Relaxed structures from a DFT study of K on In's site in InAlP2 (P-4m2)

They can include metastable forms and reference structures, such as a clean host or a free molecule. Learned potentials proposed many of the starting structures, and made any amorphous part.

A periodic cell (Al12In11KP24), relaxed in DD-RSH-CAM:
48
Lattice="-4.0164 -8.0328 -5.6938 4.0164 -8.0328 5.6938 -8.0328 4.0164 5.6938" pbc="T T T"
P -4.029 -6.167 -4.077
Al -5.988 -5.897 -2.853
Al -2.082 -5.963 -2.848
Al -2.008 -10.182 -2.601
P -1.997 -8.033 -1.59
P -1.865 -12.213 -1.47
P -6.085 -7.852 -1.476
P -6.053 -3.924 -1.526
P -2.013 -3.948 -1.542
In -8.138 -3.912 -0.082
In -3.989 -7.977 -0.038
In -8.124 -7.906 0.019
In -4.035 -3.947 -0.009
In -3.873 -12.071 0.067
In -0.09 -4.197 0.052
P 0.054 -10.147 1.505
P -3.939 -9.98 1.478
P 0.069 -6.209 1.51
P -4.033 -5.973 1.524
P -8.122 -1.928 1.527
P -4.174 -1.888 1.497
P -8.181 -5.917 1.572
P -0.351 -2.785 2.344
Al -1.964 -6.088 2.73
Al -5.931 -10.004 2.771
Al -1.95 -10.008 2.807
Al -6.074 -6 2.788
Al -6.145 -1.862 2.822
Al -2.338 -1.722 2.904
P -1.594 -3.936 3.812
P -6.043 -11.938 3.999
P -6.002 -3.95 4.021
P 2.21 -8.063 4.15
P -6.009 -8.001 4.074
P -1.965 -8.005 4.102
P -6.122 0.142 4.169
In 0.138 -7.965 5.541
In -3.994 -7.992 5.614
In -7.994 -4.164 5.633
In -4.145 -3.918 5.72
In -7.9 -8.245 5.77
K -7.733 3.224 6.103
P 0.039 -6.064 7.228
P -3.958 -5.978 7.155
P -3.965 -1.915 7.195
Al -5.999 -5.94 8.514
Al -1.963 -5.882 8.491
Al -5.958 -2.131 8.553

A periodic cell (Al12In11KP24, charge -1, net moment 1 μB), relaxed in HSE06:
48
Lattice="-4.0164 -8.0328 -5.6938 4.0164 -8.0328 5.6938 -8.0328 4.0164 5.6938" pbc="T T T"
Al -6.006 -5.935 -2.835
Al -2.034 -5.92 -2.826
P -6.034 -7.982 -1.557
P -2.003 -7.976 -1.572
P -1.977 -12.1 -1.514
P -6.055 -3.948 -1.515
P -2.021 -3.914 -1.527
In -8.116 -3.931 -0.058
In -4.008 -12.046 0.013
In -8.047 -7.991 -0.009
In -4.006 -7.991 -0.033
In -0.016 -8.05 0.003
In -4.034 -3.97 -0.001
K -0.009 -0.418 0.244
P -0.032 -10.074 1.489
P -4.009 -9.989 1.488
P -8.062 -5.962 1.518
P -4.039 -5.992 1.527
P -0.041 -6.018 1.505
P -4.035 -1.95 1.533
P -8.064 -1.958 1.551
P 0.004 -13.992 1.677
P -0.01 -2.563 2.028
Al -6.008 -10.021 2.793
Al -2.017 -10.018 2.819
Al 1.955 -9.971 2.795
Al -6.051 -5.985 2.825
Al -2.04 -6.02 2.833
Al 1.97 -6.033 2.809
Al -6.05 -1.957 2.828
Al -9.946 -6.048 2.973
Al -2.13 -2.023 2.962
P -5.987 -11.991 4
P 1.954 -8.003 4
P -6.053 -8.003 4.101
P -2.045 -8.021 4.128
P -6.051 -3.974 4.125
P -6.022 0.068 4.112
P -2.058 -4.049 4.203
In 0.044 -7.995 5.591
In -8.036 -0.031 5.636
In -8.01 -8.133 5.724
In -4.051 -8.001 5.664
In -4.081 -4.007 5.732
P -4.031 -6.021 7.236
P 0.037 -6.042 7.204
P -4.041 -1.958 7.213
Al -1.97 -5.935 8.484

A periodic cell (Al12In11KP24, charge -1, net moment 1 μB), relaxed in DD-RSH-CAM:
48
Lattice="-4.0164 -8.0328 -5.6938 4.0164 -8.0328 5.6938 -8.0328 4.0164 5.6938" pbc="T T T"
Al -6.007 -5.935 -2.837
Al -2.035 -5.919 -2.827
P -6.035 -7.981 -1.564
P -2.002 -7.975 -1.579
P -1.976 -12.1 -1.519
P -6.058 -3.948 -1.521
P -2.023 -3.913 -1.534
In -8.123 -3.93 -0.062
In -4.008 -12.046 0.012
In -0.016 -8.051 0.003
In -8.047 -7.99 -0.01
In -4.006 -7.991 -0.033
In -4.035 -3.97 -0.001
K -0.007 -0.431 0.255
P -0.031 -10.076 1.495
P -4.009 -9.989 1.494
P -8.062 -5.96 1.521
P -4.04 -5.992 1.533
P -0.04 -6.019 1.51
P -4.036 -1.948 1.537
P -8.065 -1.958 1.555
P 0.004 -14.004 1.676
P -0.011 -2.57 2.038
Al -6.009 -10.02 2.793
Al -2.017 -10.018 2.818
Al 1.956 -9.967 2.797
Al -6.052 -5.984 2.824
Al -2.04 -6.02 2.833
Al 1.972 -6.032 2.809
Al -6.051 -1.955 2.827
Al -9.947 -6.047 2.972
Al -2.13 -2.022 2.961
P -6.005 -11.988 4.001
P 1.973 -8 4.003
P -6.052 -8.002 4.094
P -2.041 -8.021 4.123
P -6.051 -3.973 4.119
P -6.023 0.071 4.105
P -2.058 -4.049 4.198
In 0.051 -7.994 5.588
In -8.036 -0.031 5.635
In -8.008 -8.138 5.724
In -4.049 -8 5.664
In -4.081 -4.007 5.733
P -4.032 -6.021 7.241
P 0.036 -6.041 7.21
P -4.041 -1.957 7.217
Al -1.971 -5.931 8.484
